Calculated properties

Mg3TiNi4 (space group P4/mmm), Ag_Ni (9-fold site), substitution level 1/16; r²SCAN; substitution energy 0.89 eV
Sc2Rh5B2Si (space group P4/mbm), Bi_Si, substitution level 1/4; r²SCAN; substitution energy 2.36 eV
Zr3TiRh4 (space group P4/mmm), Ta_Zr (12-fold site), substitution level 1/12; GGA-PBEsol (remark: doubtful); substitution energy 0.79 eV
L12 Ni3Sn (space group Pm-3m), Na substituting for Ni, 1 in 24; r²SCAN; substitution energy 1.78 eV
In2Ga5Sb7 (space group I-4m2), Hg substituting for Ga (site 2 of 3), 1 in 10; SCAN+rVV10 (remark: doubtful: it includes the strain energy of another functional's geometry); substitution energy 0.64 eV
InAlAs2 (space group Amm2), Sb_As (next to 1 As), substitution level 1/18; r²SCAN (remark: doubtful: it includes the strain energy of another functional's geometry); substitution energy 0.03 eV
alpha-WC, vanadium at the W position, substitution level 1/18; HSE; substitution energy 0.15 eV
VPt7Ge2 (space group I4/mmm), W_V, substitution level 1/5; r2SCAN+rVV10 (remark: doubtful: it includes the strain energy of another functional's geometry); substitution energy 1.01 eV
In3GaS4 (space group Pm), Te substituting for S (site 4 of 4), 1 in 16; HSE; substitution energy 0.84 eV
In3AlP2Sb2 (space group Pm), Sn substituting for In (site 3 of 3), 1 in 12; GGA-PBEsol; substitution energy 0.83 eV
MgBe2Te3 (space group Cc), Au_Be (site 1 of 2), substitution level 1/12; MS1 (remark: doubtful: it includes the strain energy of another functional's geometry); substitution energy 1.41 eV
TaNb2MoC2 (space group P3m1), Mn_Ta, substitution level 1/4; r²SCAN; substitution energy 1.41 eV